formula	space group	theory	reflectance at 450 nm [%]	reflectance at 550 nm [%]	reflectance at 633 nm [%]	reflectance at 650 nm [%]
RuAg2Zn5	I4/mmm	r2SCAN	51	45	49	50
Pt2W3N	P4_132	r2SCAN	58	58	61	62
Fe2RhAu	I4/mmm	r2SCAN	55	61	64	64
Zn2Ni9Mn	P4/mmm	r2SCAN	58	62	67	67